{"formula": "Ag2PbSnS4", "sg": "C2/m, #12", "case": "-0.8% [100] uniaxial strain", "xc": "GGA-PBEsol", "longest Ag bond length in the first coordination shell [Å]": 2.732, "mean lateral strain ε_lat [%]": 0.278}
{"formula": "Ag3Cu3Sn2", "sg": "Amm2", "case": "-0.8% biaxial strain in the (001) plane", "xc": "GGA-PBEsol", "longest Ag bond length in the first coordination shell [Å]": 3.101, "out-of-plane strain normal to (001) [%]": 0.974}
{"formula": "Ag3AsS3 (silver thioarsenite)", "sg": "C2/c, #15", "case": "-3% [001] uniaxial strain", "xc": "r²SCAN", "longest Ag bond length in the first coordination shell [Å]": 2.578, "mean lateral strain ε_lat [%]": 1.131}
{"formula": "Ag9InSnBi", "sg": "Amm2", "case": "+0.75% uniaxial strain along [100]", "xc": "GGA-PBEsol", "longest Ag bond length in the first coordination shell [Å]": 3.102, "mean lateral strain ε_lat [%]": -0.299}
{"formula": "Ag2O3 (silver(III) oxide)", "sg": "Fdd2, #43", "xc": "GGA-PBE", "longest Ag bond length in the first coordination shell [Å]": 2.073}
{"formula": "Ag2CuSn", "sg": "Pm, #6", "case": "-0.8% [010] uniaxial strain", "xc": "GGA-PBE", "longest Ag bond length in the first coordination shell [Å]": 3.312, "mean lateral strain ε_lat [%]": 0.323}
{"formula": "Ag2PbO2 (silver plumbite)", "sg": "C2/c, #15", "case": "(001)-plane biaxial strain: -1.5%", "xc": "r²SCAN", "longest Ag bond length in the first coordination shell [Å]": 2.097, "out-of-plane strain normal to (001) [%]": 1.585}
{"formula": "AgAl", "sg": "Pmmn, #59", "xc": "GGA-PBE", "longest Ag bond length in the first coordination shell [Å]": 3.098}